Relaxed structures from a DFT study of Cd on C's site in C (Fd-3m)

They can include metastable forms and reference structures, such as a clean host or a free molecule. Learned potentials proposed many of the starting structures, and made any amorphous part.

A periodic cell (C215Cd, net moment 2 μB), relaxed in HSE06:
216
Lattice="0 0 10.6793 0 -10.6793 0 10.6793 0 0" pbc="T T T"
C 0.443 -10.237 0.441
C 4.006 -10.237 0.441
C 7.569 -10.235 0.44
C 2.22 -8.473 0.433
C 5.789 -8.462 0.44
C 9.345 -8.459 0.44
C 0.432 -6.683 0.436
C 3.992 -6.73 0.388
C 7.573 -6.679 0.44
C 2.19 -4.913 0.403
C 5.84 -4.882 0.389
C 9.347 -4.896 0.441
C 0.444 -3.114 0.445
C 4.024 -3.08 0.403
C 7.583 -3.109 0.433
C 2.225 -1.333 0.445
C 5.793 -1.321 0.436
C 9.347 -1.332 0.441
C 2.926 -6.009 1.11
C 5.119 -3.816 1.11
C 3.114 -9.351 1.33
C 6.682 -9.352 1.332
C 10.228 -9.352 1.333
C 1.3 -7.602 1.329
C 4.898 -7.583 1.33
C 8.462 -7.571 1.332
C 6.694 -5.788 1.33
C 10.232 -5.787 1.332
C 1.326 -4.001 1.344
C 8.462 -4.003 1.33
C 3.112 -2.215 1.344
C 6.712 -2.19 1.329
C 10.23 -2.219 1.335
C 1.329 -0.441 1.335
C 4.897 -0.443 1.332
C 8.463 -0.438 1.333
C 2.222 -10.234 2.224
C 5.788 -10.237 2.223
C 9.344 -10.233 2.224
C 0.429 -8.472 2.222
C 4.008 -8.465 2.221
C 7.589 -8.478 2.223
C 2.19 -6.715 2.205
C 5.84 -6.73 2.237
C 9.347 -6.678 2.223
C 0.439 -4.893 2.226
Cd 3.982 -4.872 2.247
C 7.575 -4.897 2.221
C 5.825 -3.08 2.205
C 9.344 -3.112 2.224
C 0.418 -1.308 2.229
C 4.003 -1.329 2.226
C 7.582 -1.319 2.222
C 2.165 -3.054 2.264
C 4.898 -9.351 3.115
C 8.465 -9.354 3.114
C 1.331 -9.347 3.114
C 3.119 -7.577 3.11
C 6.722 -7.612 3.112
C 10.233 -7.568 3.114
C 1.326 -5.775 3.117
C 8.462 -5.788 3.115
C 6.687 -4.009 3.11
C 10.229 -4 3.118
C 1.284 -2.174 3.116
C 4.885 -2.215 3.117
C 8.457 -2.221 3.114
C 3.111 -0.439 3.118
C 6.678 -0.443 3.114
C 10.222 -0.432 3.115
C 5.119 -6.009 3.302
C 2.893 -3.783 3.335
C 0.44 -10.23 4.007
C 4.005 -10.234 4.006
C 7.568 -10.238 4.006
C 2.225 -8.456 4.004
C 5.795 -8.473 4.009
C 9.348 -8.458 4.006
C 0.444 -6.673 4.004
C 4.024 -6.715 4.039
C 7.583 -6.685 4.009
C 5.825 -4.913 4.039
C 9.344 -4.894 4.006
C 0.423 -3.103 4.016
C 7.566 -3.115 4.004
C 2.213 -1.313 4.016
C 5.783 -1.333 4.004
C 9.34 -1.33 4.007
C 2.165 -4.855 4.064
C 3.965 -3.054 4.064
C 6.68 -9.353 4.898
C 3.114 -9.347 4.898
C 10.235 -9.343 4.895
C 1.336 -7.562 4.893
C 4.899 -7.602 4.928
C 8.463 -7.57 4.898
C 3.112 -5.775 4.903
C 6.712 -5.789 4.928
C 10.23 -5.784 4.9
C 1.285 -4.002 4.944
C 4.885 -4.001 4.903
C 8.457 -4.004 4.898
C 3.113 -2.174 4.944
C 6.672 -2.226 4.893
C 10.224 -2.218 4.9
C 1.328 -0.434 4.9
C 4.894 -0.441 4.9
C 8.453 -0.445 4.895
C 2.222 -10.23 5.789
C 5.788 -10.237 5.786
C 9.344 -10.234 5.785
C 0.446 -8.453 5.783
C 4.007 -8.472 5.8
C 7.568 -8.458 5.785
C 2.225 -6.673 5.785
C 5.793 -6.683 5.797
C 9.347 -6.677 5.786
C 0.418 -4.89 5.81
C 4.003 -4.893 5.79
C 7.582 -4.896 5.8
C 2.213 -3.103 5.805
C 5.783 -3.114 5.785
C 9.34 -3.111 5.789
C 0.441 -1.331 5.788
C 4 -1.308 5.81
C 7.563 -1.335 5.783
C 4.896 -9.352 6.68
C 1.333 -9.343 6.673
C 8.456 -9.346 6.674
C 3.114 -7.568 6.675
C 6.681 -7.57 6.678
C 10.236 -7.566 6.673
C 1.329 -5.784 6.678
C 4.897 -5.787 6.676
C 8.463 -5.786 6.68
C 3.111 -4 6.679
C 6.678 -4.004 6.675
C 10.222 -4.004 6.686
C 1.328 -2.218 6.684
C 4.894 -2.219 6.678
C 8.453 -2.223 6.673
C 3.114 -0.432 6.686
C 6.676 -0.446 6.673
C 10.233 -0.443 6.675
C 0.444 -10.234 7.564
C 4.005 -10.233 7.564
C 7.566 -10.235 7.563
C 2.223 -8.458 7.56
C 5.789 -8.459 7.563
C 9.346 -8.456 7.563
C 0.443 -6.677 7.561
C 4.006 -6.678 7.561
C 7.569 -6.679 7.563
C 2.222 -4.894 7.564
C 5.788 -4.896 7.561
C 9.344 -4.894 7.564
C 0.44 -3.111 7.568
C 4.005 -3.112 7.564
C 7.568 -3.113 7.56
C 2.222 -1.33 7.568
C 5.788 -1.332 7.561
C 9.344 -1.334 7.564
C 3.115 -9.354 8.444
C 1.331 -7.57 8.445
C 4.897 -7.571 8.446
C 3.114 -5.788 8.446
C 6.682 -5.787 8.446
C 10.228 -5.786 8.445
C 4.898 -4.003 8.446
C 8.464 -4.005 8.444
C 6.68 -2.221 8.445
C 4.896 -0.438 8.445
C 6.677 -9.346 8.452
C 10.234 -9.346 8.452
C 8.456 -7.567 8.452
C 1.331 -4.004 8.451
C 3.114 -2.221 8.451
C 10.235 -2.223 8.455
C 1.333 -0.445 8.455
C 8.456 -0.444 8.452
C 2.223 -10.238 9.34
C 5.789 -10.235 9.339
C 9.346 -10.235 9.342
C 0.444 -8.458 9.34
C 4.005 -8.478 9.319
C 7.567 -8.457 9.341
C 2.22 -6.685 9.325
C 5.789 -6.679 9.336
C 9.345 -6.679 9.339
C 0.429 -4.896 9.326
C 4.007 -4.897 9.333
C 7.589 -4.895 9.319
C 2.225 -3.115 9.342
C 5.795 -3.109 9.325
C 9.348 -3.113 9.34
C 0.445 -1.335 9.345
C 4.007 -1.319 9.326
C 7.568 -1.334 9.34
C 1.331 -9.353 10.228
C 4.897 -9.352 10.226
C 8.456 -9.346 10.231
C 3.116 -7.612 10.186
C 6.677 -7.567 10.231
C 10.23 -7.57 10.227
C 1.3 -5.789 10.196
C 4.898 -5.788 10.214
C 8.462 -5.787 10.226
C 3.119 -4.009 10.221
C 6.722 -4.006 10.186
C 10.233 -4.004 10.23
C 1.336 -2.226 10.236
C 4.899 -2.19 10.196
C 8.463 -2.221 10.228
C 3.114 -0.443 10.23
C 6.681 -0.44 10.228
C 10.235 -0.446 10.232

A periodic cell (C215Cd, charge -1, net moment 1 μB), relaxed in HSE06:
216
Lattice="0 0 10.6793 0 -10.6793 0 10.6793 0 0" pbc="T T T"
C 0.442 -10.24 0.441
C 4.006 -10.237 0.441
C 7.57 -10.232 0.44
C 2.215 -8.476 0.434
C 5.785 -8.458 0.441
C 9.342 -8.459 0.44
C 0.428 -6.687 0.436
C 3.972 -6.735 0.389
C 7.569 -6.675 0.441
C 2.184 -4.933 0.402
C 5.845 -4.862 0.389
C 9.347 -4.896 0.441
C 0.448 -3.118 0.447
C 4.043 -3.074 0.402
C 7.587 -3.105 0.434
C 2.229 -1.337 0.447
C 5.797 -1.318 0.436
C 9.35 -1.332 0.441
C 2.912 -6.022 1.131
C 5.133 -3.802 1.131
C 3.112 -9.352 1.33
C 10.223 -9.357 1.334
C 6.679 -9.348 1.331
C 1.287 -7.615 1.336
C 4.888 -7.577 1.328
C 8.458 -7.569 1.331
C 6.688 -5.778 1.328
C 10.231 -5.789 1.331
C 1.331 -4.012 1.34
C 8.462 -4.001 1.33
C 3.122 -2.221 1.34
C 6.725 -2.177 1.336
C 10.234 -2.221 1.334
C 1.332 -0.444 1.334
C 4.899 -0.441 1.331
C 8.467 -0.434 1.334
C 2.223 -10.237 2.224
C 5.788 -10.234 2.223
C 9.344 -10.233 2.223
C 0.419 -8.482 2.22
C 4.003 -8.462 2.222
C 7.582 -8.471 2.223
C 2.17 -6.735 2.19
C 5.821 -6.711 2.234
C 9.344 -6.677 2.223
C 0.441 -4.897 2.226
Cd 3.981 -4.871 2.199
C 7.573 -4.893 2.222
C 5.845 -3.06 2.19
C 9.347 -3.112 2.224
C 0.425 -1.315 2.229
C 4.007 -1.331 2.226
C 7.592 -1.309 2.22
C 2.184 -3.074 2.261
C 1.328 -9.35 3.114
C 8.461 -9.351 3.113
C 4.896 -9.349 3.114
C 3.109 -7.577 3.107
C 6.71 -7.6 3.112
C 10.229 -7.571 3.114
C 1.326 -5.785 3.114
C 8.459 -5.786 3.114
C 6.688 -3.999 3.107
C 10.231 -4.003 3.117
C 1.297 -2.186 3.116
C 4.895 -2.215 3.114
C 8.461 -2.218 3.114
C 3.113 -0.441 3.117
C 6.681 -0.44 3.114
C 10.225 -0.435 3.114
C 5.1 -5.99 3.319
C 2.912 -3.802 3.351
C 0.441 -10.233 4.007
C 4.005 -10.234 4.006
C 7.567 -10.234 4.006
C 2.223 -8.458 4.003
C 5.791 -8.468 4.009
C 9.345 -8.457 4.006
C 0.442 -6.675 4.003
C 4.016 -6.711 4.04
C 7.579 -6.68 4.009
C 5.821 -4.906 4.04
C 9.344 -4.894 4.006
C 0.428 -3.108 4.015
C 7.569 -3.113 4.003
C 2.218 -1.318 4.015
C 5.785 -1.331 4.003
C 9.343 -1.331 4.007
C 2.17 -4.862 4.063
C 3.972 -3.06 4.063
C 3.113 -9.348 4.897
C 6.679 -9.349 4.897
C 10.234 -9.344 4.895
C 1.334 -7.564 4.892
C 4.894 -7.6 4.928
C 8.46 -7.568 4.897
C 3.109 -5.778 4.906
C 6.71 -5.783 4.928
C 10.229 -5.785 4.899
C 1.287 -4.008 4.944
C 4.888 -3.999 4.906
C 8.458 -4.003 4.897
C 3.118 -2.177 4.944
C 6.674 -2.224 4.892
C 10.227 -2.22 4.899
C 1.33 -0.438 4.899
C 4.896 -0.44 4.899
C 8.454 -0.444 4.895
C 2.222 -10.232 5.788
C 5.787 -10.234 5.786
C 9.344 -10.234 5.784
C 0.444 -8.454 5.783
C 4.005 -8.471 5.8
C 7.566 -8.456 5.785
C 2.223 -6.675 5.787
C 5.791 -6.68 5.797
C 9.345 -6.677 5.786
C 0.419 -4.891 5.81
C 4.003 -4.893 5.791
C 7.582 -4.894 5.8
C 2.215 -3.105 5.805
C 5.785 -3.113 5.787
C 9.342 -3.112 5.788
C 0.443 -1.332 5.788
C 4.002 -1.309 5.81
C 7.565 -1.334 5.783
C 4.895 -9.351 6.68
C 1.333 -9.344 6.673
C 8.455 -9.345 6.674
C 3.113 -7.569 6.676
C 6.679 -7.568 6.678
C 10.234 -7.566 6.672
C 1.328 -5.785 6.679
C 4.896 -5.786 6.678
C 8.461 -5.785 6.68
C 3.112 -4.001 6.681
C 6.679 -4.003 6.676
C 10.223 -4.005 6.685
C 1.33 -2.22 6.684
C 4.895 -2.218 6.679
C 8.454 -2.223 6.673
C 3.115 -0.434 6.685
C 6.676 -0.444 6.672
C 10.234 -0.444 6.675
C 0.444 -10.235 7.564
C 4.005 -10.233 7.562
C 7.566 -10.234 7.563
C 2.222 -8.459 7.56
C 5.787 -8.457 7.563
C 9.344 -8.456 7.563
C 0.441 -6.678 7.561
C 4.005 -6.677 7.563
C 7.567 -6.677 7.563
C 2.223 -4.896 7.565
C 5.788 -4.894 7.563
C 9.344 -4.894 7.562
C 0.442 -3.113 7.568
C 4.006 -3.112 7.565
C 7.57 -3.112 7.56
C 2.223 -1.332 7.568
C 5.789 -1.331 7.561
C 9.346 -1.334 7.564
C 3.115 -9.357 8.442
C 1.33 -7.571 8.446
C 4.896 -7.571 8.448
C 3.113 -5.789 8.449
C 6.681 -5.785 8.448
C 10.225 -5.786 8.443
C 4.899 -4.003 8.449
C 8.467 -4.005 8.442
C 6.681 -2.22 8.446
C 4.896 -0.435 8.443
C 6.676 -9.344 8.452
C 10.234 -9.346 8.452
C 8.454 -7.566 8.452
C 1.332 -4.006 8.452
C 3.116 -2.221 8.452
C 10.237 -2.224 8.455
C 1.334 -0.447 8.455
C 8.457 -0.444 8.452
C 2.223 -10.24 9.34
C 5.789 -10.233 9.339
C 9.346 -10.235 9.342
C 0.443 -8.459 9.34
C 4.002 -8.482 9.317
C 7.565 -8.454 9.342
C 2.218 -6.687 9.326
C 5.785 -6.675 9.339
C 9.343 -6.678 9.339
C 0.425 -4.9 9.323
C 4.007 -4.897 9.339
C 7.592 -4.891 9.317
C 2.229 -3.118 9.345
C 5.797 -3.108 9.326
C 9.35 -3.113 9.34
C 0.448 -1.337 9.345
C 4.01 -1.315 9.323
C 7.569 -1.332 9.34
C 1.33 -9.355 10.228
C 4.895 -9.35 10.226
C 8.454 -9.344 10.231
C 3.118 -7.615 10.185
C 6.674 -7.564 10.232
C 10.227 -7.571 10.228
C 1.297 -5.787 10.194
C 4.895 -5.785 10.223
C 8.461 -5.785 10.226
C 3.122 -4.012 10.229
C 6.725 -4.008 10.185
C 10.234 -4.006 10.229
C 1.339 -2.229 10.237
C 4.898 -2.186 10.194
C 8.465 -2.22 10.228
C 3.116 -0.444 10.229
C 6.681 -0.438 10.228
C 10.237 -0.447 10.232

A periodic cell (C215Cd, charge -2), relaxed in HSE06:
216
Lattice="0 0 10.6793 0 -10.6793 0 10.6793 0 0" pbc="T T T"
C 0.442 -10.232 0.447
C 4.008 -10.237 0.447
C 7.565 -10.234 0.445
C 5.787 -8.457 0.446
C 9.345 -8.454 0.443
C 0.447 -6.673 0.445
C 7.567 -6.677 0.447
C 2.225 -4.895 0.447
C 4.003 -3.116 0.445
C 7.562 -3.112 0.447
C 5.784 -1.336 0.443
C 9.342 -1.333 0.446
C 2.229 -8.479 0.468
C 4.013 -6.683 0.461
C 5.809 -4.899 0.468
C 9.32 -4.891 0.468
C 0.437 -3.107 0.461
C 2.221 -1.311 0.468
C 3.114 -9.355 1.344
C 6.676 -9.345 1.334
C 10.233 -9.344 1.333
C 1.335 -7.57 1.337
C 4.899 -7.569 1.341
C 8.455 -7.566 1.333
C 3.117 -5.787 1.338
C 6.685 -5.784 1.344
C 10.229 -5.785 1.337
C 1.333 -4.002 1.338
C 4.9 -4.004 1.337
C 8.444 -4.005 1.344
C 3.115 -2.22 1.337
C 6.674 -2.224 1.333
C 10.23 -2.221 1.341
C 1.336 -0.434 1.344
C 4.896 -0.446 1.333
C 8.454 -0.444 1.334
C 2.225 -10.234 2.224
C 5.786 -10.234 2.224
C 9.344 -10.234 2.224
C 0.442 -8.458 2.221
C 4.008 -8.458 2.226
C 7.565 -8.456 2.224
C 2.225 -6.677 2.224
C 5.788 -6.677 2.226
C 9.341 -6.677 2.221
C 0.443 -4.895 2.223
C 4.007 -4.895 2.224
C 7.565 -4.895 2.224
C 2.225 -3.113 2.224
C 5.788 -3.112 2.221
C 9.341 -3.112 2.226
C 0.442 -1.332 2.226
C 4.008 -1.332 2.221
C 7.565 -1.334 2.224
C 1.336 -9.355 3.103
C 4.896 -9.344 3.114
C 8.454 -9.345 3.113
C 3.115 -7.57 3.11
C 6.674 -7.566 3.114
C 10.23 -7.569 3.106
C 1.333 -5.787 3.109
C 4.9 -5.785 3.11
C 8.444 -5.784 3.103
C 3.117 -4.002 3.109
C 6.685 -4.005 3.103
C 10.229 -4.004 3.11
C 1.335 -2.22 3.11
C 4.899 -2.221 3.106
C 8.455 -2.224 3.114
C 3.114 -0.434 3.103
C 6.676 -0.444 3.113
C 10.233 -0.446 3.114
C 0.442 -10.237 4
C 4.008 -10.232 4
C 7.565 -10.234 4.002
C 2.221 -8.479 3.979
C 5.784 -8.454 4.004
C 9.342 -8.457 4.001
C 0.437 -6.683 3.986
C 4.003 -6.673 4.002
C 7.562 -6.677 4
C 2.225 -4.895 4
C 5.809 -4.891 3.979
C 9.32 -4.899 3.979
C 0.447 -3.116 4.002
C 4.013 -3.107 3.986
C 7.567 -3.112 4
C 2.229 -1.311 3.979
C 5.787 -1.333 4.001
C 9.345 -1.336 4.004
C 1.339 -7.608 4.85
C 10.191 -5.78 4.85
C 4.939 -4.009 4.85
C 3.111 -2.181 4.85
C 10.23 -9.352 4.889
C 3.115 -9.348 4.888
C 6.674 -9.344 4.892
C 4.893 -7.563 4.895
C 8.448 -7.569 4.889
C 3.113 -5.783 4.887
C 6.678 -5.785 4.888
C 1.337 -4.007 4.886
C 8.451 -4.004 4.888
C 6.682 -2.221 4.889
C 10.236 -2.227 4.895
C 1.335 -0.441 4.888
C 4.899 -0.438 4.889
C 8.455 -0.446 4.892
C 2.19 -6.722 5.736
C 0.398 -4.93 5.736
C 4.052 -4.86 5.736
C 2.26 -3.068 5.736
C 2.225 -10.234 5.781
C 5.788 -10.232 5.781
C 9.341 -10.237 5.781
C 0.437 -8.472 5.775
C 4.003 -8.456 5.785
C 7.562 -8.458 5.781
C 5.786 -6.673 5.785
C 9.328 -6.683 5.775
C 7.565 -4.895 5.781
C 5.802 -3.107 5.775
C 9.343 -3.116 5.785
C 0.447 -1.334 5.785
C 4.013 -1.318 5.775
C 7.567 -1.332 5.781
C 1.122 -5.998 6.46
C 3.328 -3.792 6.46
C 8.444 -9.355 6.674
C 1.333 -9.349 6.671
C 4.9 -9.348 6.673
C 3.113 -7.571 6.675
C 6.678 -7.57 6.673
C 10.191 -7.608 6.678
C 4.902 -5.783 6.675
C 8.45 -5.787 6.671
C 6.679 -4.002 6.671
C 10.228 -4.007 6.675
C 1.337 -2.218 6.675
C 4.939 -2.181 6.678
C 8.451 -2.22 6.673
C 3.117 -0.441 6.671
C 6.685 -0.434 6.674
C 10.229 -0.441 6.673
C 0.398 -6.722 7.528
C 4.052 -3.068 7.528
C 0.443 -10.234 7.563
C 4.007 -10.234 7.563
C 7.565 -10.234 7.563
C 2.225 -8.458 7.563
C 5.809 -8.479 7.567
C 9.32 -8.479 7.559
C 4.052 -6.722 7.598
C 7.565 -6.677 7.563
Cd 2.225 -4.895 7.563
C 5.789 -4.895 7.563
C 9.341 -4.895 7.563
C 0.398 -3.068 7.598
C 7.565 -3.113 7.563
C 2.225 -1.331 7.563
C 5.809 -1.311 7.559
C 9.32 -1.311 7.567
C 4.939 -7.608 8.449
C 10.191 -2.181 8.449
C 6.685 -9.355 8.453
C 3.117 -9.349 8.456
C 10.229 -9.348 8.454
C 1.337 -7.571 8.451
C 8.451 -7.57 8.454
C 6.679 -5.787 8.456
C 10.228 -5.783 8.451
C 4.902 -4.007 8.451
C 8.45 -4.002 8.456
C 3.113 -2.218 8.451
C 6.678 -2.22 8.454
C 1.333 -0.441 8.456
C 4.9 -0.441 8.454
C 8.444 -0.434 8.453
C 3.328 -5.998 8.666
C 1.122 -3.792 8.666
C 2.225 -10.234 9.345
C 5.788 -10.237 9.346
C 9.341 -10.232 9.346
C 0.447 -8.456 9.342
C 7.567 -8.458 9.346
C 9.343 -6.673 9.342
C 7.565 -4.895 9.345
C 5.786 -3.116 9.342
C 4.003 -1.334 9.342
C 7.562 -1.332 9.346
C 4.013 -8.471 9.351
C 2.26 -6.722 9.39
C 5.802 -6.683 9.351
C 0.398 -4.86 9.39
C 4.052 -4.929 9.39
C 2.19 -3.068 9.39
C 9.328 -3.107 9.351
C 0.437 -1.318 9.351
C 4.899 -9.352 10.237
C 1.335 -9.348 10.238
C 8.455 -9.344 10.234
C 6.682 -7.569 10.237
C 10.236 -7.563 10.231
C 1.337 -5.783 10.24
C 8.451 -5.785 10.238
C 3.113 -4.007 10.24
C 6.678 -4.004 10.238
C 4.893 -2.227 10.231
C 8.448 -2.221 10.237
C 3.115 -0.441 10.238
C 6.674 -0.446 10.234
C 10.23 -0.438 10.237
C 3.111 -7.608 10.277
C 4.939 -5.78 10.277
C 10.191 -4.009 10.277
C 1.339 -2.181 10.277
